DFT results

Task: estimate the rev-vdW-DF2 result for subsurface interstitial C under the Ir(111) surface (1.7 C atoms/nm², most stable site 2.15 to 4.3 Å deep).
Answer: C height above the topmost atoms of the clean surface -3.25 Å, shortest C–Ir distance 2.04 Å and C Bader charge -0.57 e

Task: estimate the rev-vdW-DF2 result for subsurface interstitial C under the Ru/Si-terminated CsCl-type RuSi(110) surface (1.4 C nm⁻², minimum-energy subsurface site no deeper than 2.15 Å).
Answer: C height above the topmost atoms of the clean surface -1.08 Å, shortest C–Si distance 1.83 Å, shortest C–Ru distance 2.11 Å and C Bader charge -1.74 e

Task: estimate the rev-vdW-DF2 result for substitutional C at a lattice site 2.3 Å below the stepped Mo(321) surface (off-site relaxation of C) (remark: a host atom moved far off its site).
Answer: C height above the topmost atoms of the clean surface -3.28 Å, distance of C from the ideal lattice position 1.16 Å, shortest C–Mo distance 2.06 Å, C Bader charge -1.31 e and Δr_max (host atoms) 1.42 Å

Q: What does rev-vdW-DF2 give for a single C-for-Mo substitution 4.1 Å under the terminating Si plane of Mo₃Si(110) (off-site relaxation of C)?
A: The C height above the topmost atoms of the clean surface is -3.92 Å, the distance of C from the ideal lattice position is 1.02 Å, the shortest C–Si distance is 2.03 Å, the shortest C–Mo distance is 2.20 Å, the C Bader charge is -1.41 e and the Δr_max (host atoms) is 0.60 Å.

Q: What does rev-vdW-DF2 give for a single C-for-Ni substitution 0.3 Å under the mixed Ni–Si termination of NiSi(111) (shortest axis b, longest axis c, carbon relaxes out of the lattice site)?
A: The C height above the topmost atoms of the clean surface is -0.30 Å, the distance of C from the ideal lattice position is 1.10 Å, the shortest C–Si distance is 1.87 Å, the C Bader charge is -2.37 e and the Δr_max (host atoms) is 0.66 Å.